Computed values

Calculations on a zb-AlN supercell whose cation sublattice is 4.17% silicon and whose anion sublattice is 4.17% carbon (stress-free, one quasi-random Al46Si2C2N46 cell) with r2SCAN+rVV10 yield an effective coordination number of C of 3.8 and a mean bond length of C of 1.881 Å.